First-principles data

We ran derived from a search for surface states (r2SCAN) on Ag₃PSe₄ (Pmn2₁) and found that its bulk bandgap retention at the surface with a semilocal functional is 88 %.
We ran derived from a search for surface states (r2SCAN) on Ba₃Ti₂O₇ (I4/mmm) and found that its bulk bandgap retention at the surface with a semilocal functional is 98 %.